Calculated properties

According to DFT (r2SCAN), rhombohedral InAlO3 [R-3] has an electron DOS mass of 0.31 m_e, a lightest principal electron mass of 0.28 m_e, an effective electron mass m_n* in the direction of largest mass of 0.33 m_e, a splitting between the lowest and next conduction bands at the conduction band minimum of 3.24 eV, a hole DOS mass of 10.19 m_e and an effective hole mass m_h* along the direction of smallest mass of 1.98 m_e.
At the DD-r2SCANH with spin-orbit coupling level, α-stannous selenide [Pnma] shows a calculated E_g of 1.10 eV. In the lab, SnSe (Pnma) shows a band gap of 0.9 eV (orthorhombic).
At the r2SCAN, of the electrons alone, at long wavelengths level, monoclinic PbBrCl3 [P2_1/m] shows an optical birefringence of 0.630 and a real part of the refractive index of 2.148.
According to r2SCAN+rVV10, Zn2PI [R-3m] has a ρ_calc of 5.06 g/cm3, an E_coh of 2.30 eV/atom and a DOS(E_F) of 0.228 per eV per atom.
At the r2SCAN with independent particles and HSE06's gap, at long wavelengths level, triclinic Sr3Ca2SnS6 [P1] (gap: HSE06, wavelength: 589, thickness: 500) shows a n(0) (IPA) of 2.34 and an IPA birefringence Δn(0) in the static limit of 0.097.
At the the Bethe-Salpeter equation (on r2SCAN's bands) level, monoclinic Hg2ZnF4 [C2/c] shows a BSE binding energy of the lowest singlet exciton of 0.680 eV, an energy difference ΔE between the first non-dark singlet state and the lowest singlet state of 150 meV and an exciton singlet–triplet splitting of 457.7 meV.
According to DFT-PBEsol, CaMg2Ag [Cmcm] (wavelength: 350, thickness: 10) has a minimum plasma energy over polarizations of 4.00 eV, a principal plasma energy ratio ħω_p,mid/ħω_p,max of 1, a spectral reflectance at 350 nm of 62 %, a plasmonic figure of merit −ε′/ε″ at 350 nm of 1.42, a lightness L* of 89 and an a* of -3.
At the r2SCAN+rVV10 level, CsLi2Cl3 [Cmcm] shows a volume per atom of 25.6 A^3/atom.
According to DFT (r2SCAN), monoclinic Zn3(SO4)2S [C2] has a ρ_calc of 3.43 g/cm3 and an E_coh of 4.00 eV/atom.
According to r2SCAN+rVV10, monoclinic RhReAs2Te2 [Pc] has a volume per atom of 20.2 A^3/atom.
According to G₀W₀@HSE06, cubic barium zirconium oxide (start: HSE06) has a minimum direct energy gap E_g from HSE06-based G₀W₀ of 5.89 eV and an excess of the smallest direct quasiparticle bandgap over the fundamental one in one-shot GW from HSE06 of 0.34 eV. Experiment gives it a smallest direct gap of 5.3 eV (cubic perovskite, Gamma-Gamma).
At the DFT (r2SCAN) level, tetragonal NaAl(SO4)2 (anhydrous sodium alum) [P-4] shows a ρ_calc of 2.35 g/cm3, a decomposition energy ΔE_d (compound minus competing phases) of 110 meV atom⁻¹ and an E_coh of 4.68 eV/atom. As measured, NaAl(SO4)2 (phase not stated) has a density of 2.85 g/cm³.